formula & symmetry & theory & remark & ΔE relative to Fm$\bar{3}$m [meV per atom] \\
\hline
potassium hexafluoroaluminate (K$_3$AlF$_6$) & R$\bar{3}$, rhombohedral & MS2 & doubtful: it includes the strain energy of another functional's geometry & -14.29 \\